hydroxylated monoclinic ZrO2(-111), with 4.5 bridging OH per nm², reaction Ru(chd)(CO)3 → Ru(chd)(CO)2* + CO (Ru(chd)(CO)3 = tricarbonyl(1,3-cyclohexadiene)ruthenium), 1.33 nm² cell by optB88-vdW//r2SCAN+rVV10 (remark: not checked against measurements) -> reaction energy (from the separated reactants to the adsorbed products) -0.11 eV, reaction energy (from the separated reactants to the separated products) 0.23 eV, desorption energy of the gaseous product 0.34 eV
layered hexagonal (held flat) GaN with B on 16.7% of the cation sites, clamped to the wurtzite phase's (0001) plane at +2% biaxial strain, one quasi-random Ga40B8N48 cell by r2SCAN (remark: not checked against measurements) -> energy relative to the wurtzite film 370.4 meV per formula unit
germanium diffusion in bulk face-centered cubic gold by PBEsol (remark: the same calculation in r2SCAN missed its lab check) -> activation energy including any defect formation 1.02 eV
NH2 at an selenium site in freestanding monolayer 2H-MoSe2 by r2SCAN+rVV10 (remark: not checked against measurements) -> formation energy when neutral (from N2 gas, H2 gas and solid Se) 1.11 eV